First-principles data

Formula & Symmetry & System & Method & Remark & Result \\
\hline
ScPtGa & No. 62 & - & TASK & not checked against measurements & Fermi surface area summed over both spins 22.0 Å⁻²; mean Fermi velocity 6.55 ×10⁵ m/s; density of states at the Fermi level 0.395 states/(eV atom) \\
hydroxylated anatase TiO$_2$(001) at a terminal OH coverage of 4.7 nm⁻² & - & surface Ti atom (bonded to 6 O; 1.5 Å below the adsorbate-free surface's top heavy atom; Ti-O 1.81 to 2.16 Å) beside intact adsorbed ZrCl4, surface concentration Γ = 0.78 nm⁻² & HSE06 ΔSCF on r2SCAN+rVV10 geometries & its lab check passed, but had no case like this; the real surface's full reconstruction is left out; less sure, as electrons probably drifted into a level that the hole pulls down; less sure for a transition metal in a compound & core-level Ti 2p3/2 binding-energy shift (relative to the substrate's own line) -0.32 eV \\
p(2×2) asymmetric-dimer reconstruction of clean Si(100) & - & Cl atom (bonded to Mo, and to Si of the surface) of intact adsorbed MoO2Cl2, surface concentration Γ = 0.85 nm⁻² & PBEsol ΔSCF on r2SCAN+rVV10 geometries & not checked against measurements; at best metastable, as a reacted form is lower & core-level Cl 2p3/2 binding-energy shift (relative to Cl bonded to Mo in gaseous MoO2Cl2) -1.95 eV \\
dissociation of adsorbed SiH$_3$N(CH$_3$)$_2$ into adsorbed SiH$_2$N(CH$_3$)$_2$ and adsorbed H on the Si-terminated (011) surface of IrSi (b < a < c setting) precovered with 7.6 Cl per nm² & - & periodic surface cell of 1.57 square nanometres & harmonic transition-state theory on r2SCAN+rVV10//rev-vdW-DF2 & the same calculation in rev-vdW-DF2 missed its lab check on clean surfaces' barriers; it may split as it lands; the layer rearranges into a higher form than its reference, and a lower one may exist; may be too fast, as any rise to the separated fragments isn't counted & log10 of the forward rate constant in s⁻¹ (200 °C) 5.3; log10 of the forward rate constant in s⁻¹ (300 °C) 6.0; log10 of the forward rate constant in s⁻¹ (400 °C) 6.5 \\
wet chemical oxidation of the Si-Si bond of Si(SiH$_3$)(OH)$_2$-SiH$_3$ (Si cluster model) with aqueous HOCl & - & pathway other than the lowest located, oxidation via two or more elementary steps, 3 additional waters treated explicitly, 1 molar etchant & ωB97M-V/C-PCM//B3LYP-D4 & this method missed its lab check; only the oxidant's O transfer was searched, and its Cl transfer may be much faster & Gibbs energy barrier at 25 °C (largest rise from the reactants or any minimum reached first) 93.4 kJ/mol \\
C & Fd-3m & S on C's site next to a vacancy of C, charge -1, spin 1/2, about D3d symmetry, nucleus: C with 4 C at 1.54 to 1.55 Å, 3.18 Å from the atom with the most spin, mean of 6 alike & DD-PBE0 on HSE06 geometries & - & isotropic ¹³C hyperfine coupling a 6.97 MHz; axial ¹³C hyperfine coupling b (A∥ = a + 2b) 0.49 MHz; net spin on the atom (in its Voronoi cell) 0.004 electrons \\
siloxane-bridged α-quartz SiO$_2$(0001) with 7.0 HBr/nm² adsorbed on the bare surface & - & removal of one surface atom as H2O(g), in-plane supercell area: 1.44 nm2 & RPBE//r2SCAN+rVV10 & not checked against measurements; a rebuilt layer, which a real surface needn't reach; an upper bound & removal energy (at the easiest site found, with any ligands taken from the surface) 0.29 eV \\
clean Mo(110) surface & - & band of the antisymmetric Mo-O stretch of O bonded to C and three Mo (mixed with the skeletal bend at Mo bonded to 10 Mo and O; one mode per cell) at the reacting site before the step OMe* + H* → MeOH (earlier: MeOH dissociates at a bond to H), slab model with a cell area of 1.1 nm² & DFT (PBEsol) & - & mean length of the stretching bonds 2.198 Å \\
Ga3AlP4 & P-43m & Re on Al's site, an ordered alloy & DFT (r2SCAN) & the spin is unsure & unpaired electrons (charge +2) 2; unpaired electrons (charge +1) 1; unpaired electrons (charge 0) 0.0; unpaired electrons (charge -1) 1; local moment on the Re atom (charge +2, in its PAW sphere) 1.30 μB; local moment on the Re atom (charge +1, in its PAW sphere) 0.68 μB \\
alpha-Al$_2$O$_3$ & - & Zr–Hf defect pair (ZrAl–HfAl), charge +1, spin 1/2, about C3 symmetry, nucleus: O with 3 Al at 1.84 to 1.99 Å and 1 Zr at 2.02 Å, 2.02 Å from the atom with the most spin, mean of 3 alike & hybrid DFT (HSE06) & - & isotropic ¹⁷O hyperfine coupling a -2.40 MHz; axial ¹⁷O hyperfine coupling b (A∥ = a + 2b) -2.43 MHz; net spin on the atom (in its Voronoi cell) 0.021 electrons; net p spin on the atom (in its PAW sphere) 0.006 electrons \\
hydroxylated m-ZrO$_2$(001) at a bridging OH coverage of 7.5 nm⁻² & - & C atom (in C9H21O3Ti; bonded to 3 H and C; one of 6 alike) of the adsorbed product of the step O-H* + Ti(OiPr)4 → O-Ti(OiPr)3* + iPrOH, surface concentration Γ = 0.93 nm⁻² & r2SCAN ΔSCF on r2SCAN+rVV10 geometries & its lab check passed, but had no case like this; the product may have lower forms & core-level C 1s binding energy (from the vacuum level of the adsorbate-free surface, calibrated to one measured line) 289.70 eV \\
the gas-phase ligand exchange SiBr4 + GeH4 → SiHBr3 + GeH3Br & - & - & PBE0-D3(BJ)//ωB97X-D3(BJ) & not checked against measurements & activation enthalpy at 298 K (from separated reactants, singlet path) 172.1 kJ/mol \\
Al3Sc & Pm-3m & L12 structure, under a constant hydrostatic pressure of 4 GPa, in tension along [111], other stresses relaxed, stress and strain counted from the hydrostatic state & DFT (r2SCAN) & past the first instability in r2SCAN & strain enthalpy (at 17.5% tensile strain) 227.4 meV/atom; strain enthalpy (at 20% tensile strain) 277.5 meV/atom; strain enthalpy (at 22.5% tensile strain) 327.7 meV/atom; strain enthalpy (at 25% tensile strain) 377.6 meV/atom; strain enthalpy (at 27.5% tensile strain) 427.3 meV/atom; strain enthalpy (at 30% tensile strain) 476.8 meV/atom \\
La$_2$O$_3$ glass & - & reaction La-O + HCl → La-Cl + H-O of one molecule with one La-O bond, at one 2.82 Å bond picked as typical, with the attacked La bonded to 6 O, and the leaving O to 5 La at angles of 81°, 85°, 93° and 175° to the bond, in the product & r2SCAN+rVV10 & a learned potential made the glass; other bonds change too; the molecule falls apart with no barrier; the attacked bond doesn't fully break & Bader charge of the attacked La 2.04 e; Bader charge of the leaving O -1.41 e; Bader charge of the molecule's Cl -0.77 e; Bader charge of the transferred H 0.62 e \\
aqueous Ti(OH)$_3$-OTi(OH)$_3$ + HF reaction (Ti–O cleavage, TiO$_2$ cluster model) & - & no further explicit waters, etchant at 1 mol/L, a path on which the metal first binds the new group & LC-ωPBE-D3(BJ)/SMD//B3LYP-D4 & this method missed its lab check; the metal has fewer neighbors than in many solids, so may react far more easily than its film; the metal may hold too few waters; ωB97M-V's barriers on metals are below measured ones; forms with a further bridge, which can be much lower, were left out & Gibbs energy barrier at 25 °C (largest rise from the reactants or any minimum reached first) 62.4 kJ/mol; log10 of the Eyring rate per bond in s⁻¹ (25 °C, 1 mol/L of etchant) 1.9 \\
cleavage of CH$_2$N* into CH$_2$* + N* on a D0₂₃ ZrAl$_3$(110) slab terminated by Al & - & - & harmonic transition-state theory on optB88-vdW//rev-vdW-DF2 & the same calculation in rev-vdW-DF2 missed its lab check on barriers & log10 of the forward rate constant in s⁻¹ (200 °C) 0.6; log10 of the forward rate constant in s⁻¹ (300 °C) 2.9; log10 of the forward rate constant in s⁻¹ (400 °C) 4.5; log10 of the backward rate constant in s⁻¹ (300 °C, per site at unit coverages) -4.6 \\
amorphous gallium-zinc oxide (1:2 Ga:Zn) & - & H atom (neighbours Ga at 1.59 Å (which has 3 O), Zn at 1.74 Å (3 O); nearest O at 2.35 and 2.52 Å) at interstitial H (charge -1; as H on metal; nearest metals Ga at 1.6 Å, Zn at 1.7 Å, Zn at 2.8 Å, Ga at 3.1 Å and Zn at 3.4 Å) & LAK on r2SCAN geometries & such values missed their lab check, which had only other elements; a learned potential made the glass; usually not the lowest form at this charge; includes a lasting rearrangement of the glass & quadrupole coupling C_Q of ²H 0.075 MHz; field-gradient asymmetry η 0.41 \\
gaseous BH2(NMe2) & - & name: (dimethylamino)borane & binary-encounter-Bethe (BEB) theory on G0W0 levels//ωB97X-D3(BJ) & not checked against measurements & total electron-impact ionization cross section at 70 eV 10.8 Å²; total electron-impact ionization cross section at 100 eV 10.5 Å²; total electron-impact ionization cross section at 200 eV 8.31 Å²; total electron-impact ionization cross section at 500 eV 4.85 Å²; total electron-impact ionization cross section at 1000 eV 2.93 Å² \\
amorphous indium-zinc oxide (5:1 In:Zn) & - & In atom (bonded to 6 O; 2.78 Å from the defect) at interstitial H (charge -1; as a hydroxyl; nearest metals Zn at 2.5 Å, Zn at 2.7 Å, In at 2.8 Å, In at 2.8 Å and In at 2.9 Å) & HSE06 on r2SCAN geometries & such values missed their lab check, which had only other elements; a learned potential made the glass; it may ionize in a larger cell; metals trap two of the electrons, and in HSE06 such forms are almost never as stable as charge +1; the sign means little, as η is near 1 & quadrupole coupling C_Q of ¹¹⁵In -204 MHz \\
amorphous SiBCN (hydrogen content 8 at.%, cell composition Si$_{28}$B$_{24}$N$_{54}$C$_8$H$_{10}$) & - & reaction B-N + HBr → B-Br + H-N of one molecule with one B-N bond, at one 1.47 Å B–N bond chosen for a low-energy product, with the attacked B bonded to 3 N and the leaving N bonded to 3 B at 96° and 118° to the bond, in the product & r2SCAN+rVV10 & the glass is a bond-switching model; the attacked bond doesn't fully break & Bader charge of the attacked B 2.16 e; Bader charge of the leaving N -1.94 e; Bader charge of the molecule's Br -0.59 e; Bader charge of the transferred H 0.44 e \\
amorphous SiOCN with 11% H (modelled as Si40O40N18C10H14) & - & reaction Si-N + HBr → Si-Br + H-N of one molecule with one Si-N bond, at one 1.75 Å bond picked for a low transition state and for a low product, with the attacked Si bonded to 2 O and 2 N, and the leaving N to 3 Si at angles of 125° and 126° to the bond & r2SCAN on r2SCAN+rVV10 geometries & not checked against measurements; the glass is a bond-switching model & energy of the molecule beside the bond before it reacts (relative to the free gas and the empty glass) -0.28 eV \\
interstitial H in amorphous In-W oxide (In:W = 5:1) & - & 165-atom sample no. 6 & HSE06 + transition-state theory with r2SCAN prefactors & a learned potential made the glass; the activation energy is too high, to judge by measurements on In-Ga-Zn oxides & log10 of the defect's diffusivity in cm²/s (charge +1, at 100 °C) -19.7; log10 of the defect's diffusivity in cm²/s (charge +1, at 200 °C) -15.5; log10 of the defect's diffusivity in cm²/s (charge +1, at 300 °C) -12.8; log10 of the defect's diffusivity in cm²/s (charge +1, at 400 °C) -10.9 \\
wurtzite GaN & No. 186 & vacancy–Be defect pair (VGa–BeGa), most stable configuration of each charge state & hybrid DFT (HSE06) & the pair may not be bound; not checked against measurements & relaxation volume (charge -3, Fermi level at the valence band top) -2.1 Å³; relaxation volume (charge -3, Fermi level at the conduction band bottom) -20.4 Å³; slope of the formation energy with tensile biaxial strain in the (001) plane (charge -3, Fermi level at the valence band top) 94 meV/%; slope of the formation energy with tensile strain under uniaxial stress along [100] (charge -3, Fermi level at the valence band top, minimum over orientations) 20 meV/%; slope of the formation energy with tensile strain under uniaxial stress along [100] (charge -3, Fermi level at the valence band top, maximum over orientations) 45 meV/% \\
O vacancy in the interfacial region of orthorhombic Hf$_{0.5}$Zr$_{0.5}$O$_2$(100) on amorphous Al$_2$O$_3$ & - & interface 2 + 2.1 Å into o-Hf$_{0.5}$Zr$_{0.5}$O$_2$, 1 hafnium + 2 zirconium neighbours & hybrid DFT (HSE06) & one site in one model; this method missed its lab check; includes rebonding & vertical level above valence band of orthorhombic Hf0.5Zr0.5O2 (charge +2 to +1) 4.88 eV; relaxation energy after the vertical transition (charge +2 to +1) 1.32 eV; vertical level above valence band of orthorhombic Hf0.5Zr0.5O2 (charge +1 to +2) 2.10 eV; relaxation energy after the vertical transition (charge +1 to +2) 1.47 eV; mass-weighted displacement ΔQ between the charge states (+2/+1) 6.1 amu^½ Å \\